| Crystal | Symmetry | System | Method | Result |
|---|---|---|---|---|
| trigonal GaAlAsSb | P3m1 | +1.6% [0001] uniaxial strain | r2SCAN meta-GGA | minimum optical phonon frequency ω_min at the Γ point (imaginary modes negative) 59.43 cm-1 |
| cubic MnCoAgSn | F-43m | +0.8% [111] uniaxial strain | WC | density of states within about 0.2 eV of the Fermi energy 0.801 states/eV per atom; mean carrier speed at the Fermi energy 3.714 10⁵ m/s; spin polarization ratio near the Fermi energy -37.91 %; largest atomic spin magnetic moment 3.405 μ_B |